First-principles data

Within r²SCAN, Mg2Zn3STe4 [R3m] is found to have a lattice constant a of 4.310 Å, a length of lattice vector c of 52.83 Å, a calculated density of 4.615 g/cm³, a mean NN distance of 2.597 Å, a shortest center-to-vertex distance in the S coordination polyhedron of 2.450 Å and a first-shell S bond distance (max.) of 2.569 Å.

K2Li2ThO4 [C2/m] (-1.5% biaxial strain parallel to (001)) was studied in PBEsol, where its calculated electronic band gap equals 3.24 eV.

Within r²SCAN, YTi3Al8 [R3m] (remark: doubtful) is found to have a phonon contribution to the basal-plane electrical resistivity at 300 K of 45.03 micro-ohm cm, a phonon contribution to the c-axis resistivity at 300 K of 50.90 micro-ohm cm, an electron-phonon interaction constant lambda of 0.169 and an electronic mean free path at T = 300 K of 7.510 nm.

1T-PtSe2 (strained +2.25% in shear between [11-20] and [0001]) was studied in rVV10, where its density of states N(E) averaged over approximately EF ± 0.2 eV equals 0.265 states/eV per atom, its average band velocity magnitude at EF equals 3.954 10⁵ m/s, its strain energy equals 0.931 meV per atom and its shear stress component equals 0.602 GPa.

MgHgS2 [Cm] was studied in r²SCAN, where its lattice constant a equals 7.139 Å, its unit-cell edge length b equals 3.791 Å, its length of lattice vector c equals 7.164 Å, its calculated density equals 5.413 g/cm³, its mean NN distance equals 2.419 Å and its conventional unit-cell parameter β equals 113.9 °.

Within PET-OMat-S (machine-learned potential), Ti3SiC [Pm-3m] is found to have an E_form of -0.62 eV atom⁻¹.

SrTa2O6 [P4/mmm] was studied in HSE06, where its calculated electronic band gap equals 3.65 eV. In the lab, SrTa2O6 (orthorhombic, Pnma) shows a band gap of 4.4 eV.

Within HSE06, In2TiF6 [C2/m] is found to have a calculated electronic band gap of 2.18 eV.

Within PBEsol+DMFT, LaRuCo2 [C2/m] is found to have a max. long-lived d moment (PM state) of 0.652 Bohr magnetons, a highest instantaneous on-site magnetic moment of the d electrons of 1.583 Bohr magnetons and a quasiparticle mass enhancement factor m*/mb of 1.886.

Within LDA, Ti4SnGeAs2Te4 [I-42m] (at 6 GPa) is found to have a density of states N(E) averaged over approximately EF ± 0.4 eV of 0.518 states/eV per atom.

RbK3Na2As2 [P3m1] (-2% uniaxial strain along [11-20]) was studied in vdW-DF-cx, where its strain energy equals 1.225 meV per atom and its uniaxial normal stress (compression negative) equals -0.606 GPa.

Within r²SCAN, Sr2FeO2F2 [I4/mmm] is found to have a density of states N(E) averaged over approximately EF ± 0.2 eV of 0.093 states/eV per atom, a spin polarization P close to the Fermi level of -43.09 % and a highest spin magnetic moment among all atomic sites of 3.357 Bohr magnetons.

Within RS-DDH, AlB7N8 [P3m1] (+1% biaxial strain parallel to (0001)) is found to have a calculated min. direct gap of 6.724 eV.

Within r²SCAN, Mg2PN3 [Cmc21] (+1% uniaxial strain along [001], other dimensions held) is found to have a mean NN distance of 1.783 Å, a shortest center-to-vertex distance in the P coordination polyhedron of 1.619 Å and a first-shell P bond distance (max.) of 1.702 Å.

Ba6Na2CdIn3 [Immm] was studied in r²SCAN (remark: doubtful: it includes the strain energy of another functional's geometry), where its E_form equals -0.35 eV atom⁻¹.

KAg2SbSe4 [I-42m] (+0.5% biaxial strain parallel to (100)) was studied in HISS, where its calculated electronic band gap equals 1.55 eV.